Computed values

With CCSD(T)//ωB97X-D3(BJ), we obtain for gaseous NCO (name: the neutral radical of the isocyanato ligand) an adiabatic ionization energy of 11.68 eV and an adiabatic electron affinity of 3.58 eV.

Calculations on gaseous AlHF (name: fluorohydridoaluminium) with ωB97M-V//ωB97X-D3(BJ) yield an adiabatic ionization energy of 7.63 eV.

With ωB97M-V//ωB97X-D3(BJ), we obtain for gaseous NiCl2(AsH3) (name: (arsine)dichloronickel) (remark: not checked against measurements) an adiabatic ionization energy of 9.30 eV, a vertical electron affinity of 2.31 eV, an adiabatic electron affinity of 2.52 eV and an anion vertical detachment energy of 2.75 eV.

With ωB97M-V//ωB97X-D3(BJ), we obtain for gaseous CoH(CO)2 (name: dicarbonylhydridocobalt) (remark: not checked against measurements) an adiabatic ionization energy of 7.42 eV.

Calculations on gaseous Rh(C2H4)(CO) (name: carbonyl(ethylene)rhodium) with ωB97M-V//ωB97X-D3(BJ) (remark: not checked against measurements; a ground state's spin is unsure) yield an adiabatic ionization energy of 7.25 eV.

Calculations on gaseous RhClBr2 (name: dibromochlororhodium) with ωB97M-V//ωB97X-D3(BJ) (remark: not checked against measurements; a ground state's spin is unsure; the ion may have a lower form) yield an adiabatic ionization energy of 9.87 eV.

With ωB97M-V//ωB97X-D3(BJ), we obtain for gaseous ZrCl2I (name: dichloroiodozirconium) (remark: not checked against measurements) an adiabatic ionization energy of 7.77 eV.

With ωB97M-V//ωB97X-D3(BJ), we obtain for gaseous Fe(C2H4)(CO)2 (name: dicarbonyl(ethylene)iron) (remark: not checked against measurements) an adiabatic ionization energy of 6.42 eV.

Calculations on gaseous InMe(NH2)2 (name: diamido(methyl)indium) with B2GP-PLYP-D3(BJ)//ωB97X-D3(BJ) (remark: not checked against measurements; a structure keeps a stray imaginary mode) yield an adiabatic ionization energy of 8.13 eV.

Calculations on gaseous RuMeF2 (name: difluoro(methyl)ruthenium) with B2GP-PLYP-D3(BJ)//ωB97X-D3(BJ) (remark: not checked against measurements; a ground state's spin is unsure) yield an adiabatic ionization energy of 9.64 eV.

With r2SCAN-D4//ωB97X-D3(BJ), we obtain for gaseous LaBr (name: lanthanum monobromide) (remark: not checked against measurements; a ground state's spin is unsure) an adiabatic ionization energy of 5.71 eV, a vertical electron affinity of 0.86 eV and an adiabatic electron affinity of 0.94 eV.

Calculations on gaseous Ge(NMe2)2 (name: bis(dimethylamido)germanium) with B2GP-PLYP-D3(BJ)//ωB97X-D3(BJ) (remark: not checked against measurements) yield an adiabatic ionization energy of 7.32 eV, an adiabatic electron affinity of 0.00 eV and an anion vertical detachment energy of 0.40 eV.

With CCSD(T)//ωB97X-D3(BJ), we obtain for gaseous B(NMe2) (name: (dimethylamido)boron) (remark: not checked against measurements) an adiabatic ionization energy of 8.42 eV.

With B2GP-PLYP-D3(BJ)//ωB97X-D3(BJ), we obtain for gaseous Rh(NMe2)2 (name: bis(dimethylamido)rhodium) (remark: not checked against measurements; a ground state's spin is unsure) an adiabatic ionization energy of 7.14 eV and an adiabatic electron affinity of 0.86 eV.

With ωB97M-V//ωB97X-D3(BJ), we obtain for gaseous CH2OCHO (remark: not checked against measurements) an adiabatic ionization energy of 7.76 eV.

With ωB97M-V//ωB97X-D3(BJ), we obtain for gaseous Rh(OH)2 (name: dihydroxorhodium) (remark: not checked against measurements; a ground state's spin is unsure) an adiabatic ionization energy of 9.16 eV.